1. Sr2LaGaV2O9 in C2, (10-1) surface: r²SCAN work function 3.31 eV
2. Ca5Sm2Rh(40-1) surface in C2/m: r²SCAN work function 2.94 eV